First-principles data

1. Co2Ni2Cu3 [C2/m]: DFT-PBEsol V/N 10.8 A^3/atom
2. Hf2Ni2Zn3 [C2/m]: DFT-r2SCAN V/N 14.9 A^3/atom
3. Sr3RhN3 [P63/m]: DFT-r2SCAN V/N 19.3 A^3/atom
4. ordered Ba0.25Sr0.75Ir [Pm]: BEEF-vdW V/N 29.4 A^3/atom